## Au1 Pd2 Sr5 (I4/mcm, no. 140)
r2SCAN meta-GGA results
main component Vzz of the EFG tensor at Au: -16.2 ×10²¹ V/m²
EFG asymmetry parameter η at the Au site: 0.00

## Al4 Ca2 Cu1 Ir1 (Amm2, no. 38)
r2SCAN meta-GGA results
main component Vzz of the EFG tensor at Ir: 16.7 ×10²¹ V/m²
EFG asymmetry parameter η at the Ir site: 0.22
magnitude of the Ir quadrupole coupling constant: 330 MHz
highest NQR transition frequency for Ir: 166 MHz
EFG asymmetry parameter η at the Cu site: 0.04

## tetragonal silver tetraiodomercurate
r2SCAN+rVV10 results
main component Vzz of the EFG tensor at Hg: -2.13 ×10²¹ V/m²
EFG asymmetry parameter η at the Hg site: 0.00
magnitude of the Hg quadrupole coupling constant: 20.0 MHz
highest NQR transition frequency for Hg: 9.98 MHz

## Au2 Ba1 In1 Mg1 (I4̄m2, no. 119)
r2SCAN meta-GGA results
main component Vzz of the EFG tensor at Au: 18.7 ×10²¹ V/m²
EFG asymmetry parameter η at the Au site: 0.56
magnitude of the Au quadrupole coupling constant: 248 MHz
highest NQR transition frequency for Au: 130 MHz

## In3 Nb1 Pt12 (P4/mmm, no. 123)
r2SCAN meta-GGA results
main component Vzz of the EFG tensor at Nb: 0.09 ×10²¹ V/m²
magnitude of the Nb quadrupole coupling constant: 0.680 MHz
highest NQR transition frequency for Nb: 0.113 MHz

## SrPtGa3 (I4mm)
r2SCAN meta-GGA results
main component Vzz of the EFG tensor at Pt: -3.72 ×10²¹ V/m²
EFG asymmetry parameter η at the Pt site: 0.00

## Au1 Cr1 Sn4 (P4/mcc, no. 124)
r2SCAN meta-GGA results
main component Vzz of the EFG tensor at Au: 5.34 ×10²¹ V/m²
EFG asymmetry parameter η at the Au site: 0.00

## Ba1 Pt2 Sc2 (I4/mmm, no. 139)
r2SCAN meta-GGA results
main component Vzz of the EFG tensor at Pt: -28.1 ×10²¹ V/m²
EFG asymmetry parameter η at the Pt site: 0.00

## As1 Au1 Sb2 (R3̄m, no. 166)
r2SCAN meta-GGA results
main component Vzz of the EFG tensor at Au: -3.87 ×10²¹ V/m²
EFG asymmetry parameter η at the Au site: 0.00
magnitude of the Au quadrupole coupling constant: 51.2 MHz
highest NQR transition frequency for Au: 25.6 MHz

## Cr4AuGaC2 (P-6m2)
r2SCAN meta-GGA results
main component Vzz of the EFG tensor at C: -0.03 ×10²¹ V/m²

## La5AuGa4 (P4/mmm)
r2SCAN meta-GGA results
main component Vzz of the EFG tensor at Au: -5.85 ×10²¹ V/m²
EFG asymmetry parameter η at the Au site: 0.00
magnitude of the Au quadrupole coupling constant: 77.3 MHz
highest NQR transition frequency for Au: 38.7 MHz

## Ta4AuSiC2 (P-6m2)
r2SCAN meta-GGA results
main component Vzz of the EFG tensor at Au: -42.9 ×10²¹ V/m²
EFG asymmetry parameter η at the Au site: 0.00
magnitude of the Au quadrupole coupling constant: 567 MHz
highest NQR transition frequency for Au: 284 MHz

## LaNiAuSn2 (P4/nmm)
r2SCAN meta-GGA results
main component Vzz of the EFG tensor at Au: -14.1 ×10²¹ V/m²
EFG asymmetry parameter η at the Au site: 0.00
magnitude of the Au quadrupole coupling constant: 186 MHz
highest NQR transition frequency for Au: 93.1 MHz

## Pt2AuGa2 (P4/mbm)
r2SCAN meta-GGA results
main component Vzz of the EFG tensor at Pt: -8.76 ×10²¹ V/m²
EFG asymmetry parameter η at the Pt site: 0.26
main component Vzz of the EFG tensor at Au: 8.98 ×10²¹ V/m²
EFG asymmetry parameter η at the Au site: 0.00
magnitude of the Au quadrupole coupling constant: 119 MHz
highest NQR transition frequency for Au: 59.4 MHz

## K3HgPb4 (Pmmn)
r2SCAN meta-GGA results
main component Vzz of the EFG tensor at Hg: -30.7 ×10²¹ V/m²
EFG asymmetry parameter η at the Hg site: 0.43
magnitude of the Hg quadrupole coupling constant: 287 MHz
highest NQR transition frequency for Hg: 148 MHz

## Ca1 F6 Hg1 K2 (P2₁/c, no. 14)
r2SCAN meta-GGA results
main component Vzz of the EFG tensor at Hg: -2.74 ×10²¹ V/m²
EFG asymmetry parameter η at the Hg site: 0.69
magnitude of the Hg quadrupole coupling constant: 25.6 MHz
highest NQR transition frequency for Hg: 13.8 MHz

## Ir2MnGa (P4/mmm)
r2SCAN meta-GGA results
main component Vzz of the EFG tensor at Ir: -1.35 ×10²¹ V/m²
EFG asymmetry parameter η at the Ir site: 0.48
magnitude of the Ir quadrupole coupling constant: 26.6 MHz
highest NQR transition frequency for Ir: 13.8 MHz

## BiCoIrO6 (P42nm)
r2SCAN+U results
main component Vzz of the EFG tensor at Ir: 16.5 ×10²¹ V/m²
EFG asymmetry parameter η at the Ir site: 0.49
magnitude of the Ir quadrupole coupling constant: 325 MHz
highest NQR transition frequency for Ir: 169 MHz

## CaIrPd (Imma)
r2SCAN meta-GGA results
main component Vzz of the EFG tensor at Ir: -15.0 ×10²¹ V/m²
EFG asymmetry parameter η at the Ir site: 0.38

## Ag2 Au1 Ca1 (P2₁/c, no. 14)
r2SCAN meta-GGA results
main component Vzz of the EFG tensor at Au: -16.9 ×10²¹ V/m²
EFG asymmetry parameter η at the Au site: 0.59

## Hg1 I3 Li1 Sn1 (P2₁/m, no. 11)
r2SCAN+rVV10 results
main component Vzz of the EFG tensor at Hg: -1.55 ×10²¹ V/m²
EFG asymmetry parameter η at the Hg site: 0.68

## Sr4HgSn2 (R-3m)
r2SCAN meta-GGA results
main component Vzz of the EFG tensor at Hg: 1.95 ×10²¹ V/m²
EFG asymmetry parameter η at the Hg site: 0.00
magnitude of the Hg quadrupole coupling constant: 18.3 MHz
highest NQR transition frequency for Hg: 9.14 MHz

## Au2 Ba3 Ga2 (Immm, no. 71)
r2SCAN meta-GGA results
main component Vzz of the EFG tensor at Au: -29.1 ×10²¹ V/m²
EFG asymmetry parameter η at the Au site: 0.40
magnitude of the Au quadrupole coupling constant: 385 MHz
highest NQR transition frequency for Au: 198 MHz

## Ir1 Y1 Zn1 (Pnma, no. 62)
r2SCAN meta-GGA results
main component Vzz of the EFG tensor at Ir: 15.4 ×10²¹ V/m²
EFG asymmetry parameter η at the Ir site: 0.87
magnitude of the Ir quadrupole coupling constant: 304 MHz
highest NQR transition frequency for Ir: 170 MHz

## Hf4RuIr3 (I4/mmm)
r2SCAN meta-GGA results
main component Vzz of the EFG tensor at Hf: 9.50 ×10²¹ V/m²
EFG asymmetry parameter η at the Hf site: 0.85
main component Vzz of the EFG tensor at Ru: 0.74 ×10²¹ V/m²

## Ge2 Ir4 La1 (P4₂/mnm, no. 136)
r2SCAN meta-GGA results
main component Vzz of the EFG tensor at Ir: -9.95 ×10²¹ V/m²
EFG asymmetry parameter η at the Ir site: 0.09

## Co1 Pt2 V1 (P4/mmm, no. 123)
r2SCAN meta-GGA results
main component Vzz of the EFG tensor at Co: -0.06 ×10²¹ V/m²

## Cr1 O6 Os1 Pb1 (P312, no. 149)
r2SCAN meta-GGA results
main component Vzz of the EFG tensor at Os: -15.9 ×10²¹ V/m²
EFG asymmetry parameter η at the Os site: 0.00
magnitude of the Os quadrupole coupling constant: 332 MHz
highest NQR transition frequency for Os: 166 MHz

## Au1 Pt1 Sn4 (P4/mmm, no. 123)
r2SCAN meta-GGA results
main component Vzz of the EFG tensor at Au: -1.49 ×10²¹ V/m²
EFG asymmetry parameter η at the Au site: 0.00
magnitude of the Au quadrupole coupling constant: 19.7 MHz
highest NQR transition frequency for Au: 9.84 MHz

## Ca1 Pt1 Zn1 (Cmcm, no. 63)
r2SCAN meta-GGA results
main component Vzz of the EFG tensor at Pt: 16.8 ×10²¹ V/m²
EFG asymmetry parameter η at the Pt site: 0.39

## As2 La6 Pt1 (P6̄2m, no. 189)
r2SCAN+rVV10 results
main component Vzz of the EFG tensor at As: 0.37 ×10²¹ V/m²
EFG asymmetry parameter η at the As site: 0.08
magnitude of the As quadrupole coupling constant: 2.79 MHz
highest NQR transition frequency for As: 1.40 MHz

## Au1 Br3 H3 S1 (Pc, no. 7)
r2SCAN+rVV10 results
main component Vzz of the EFG tensor at Au: -16.5 ×10²¹ V/m²
EFG asymmetry parameter η at the Au site: 0.02
magnitude of the Au quadrupole coupling constant: 219 MHz
highest NQR transition frequency for Au: 109 MHz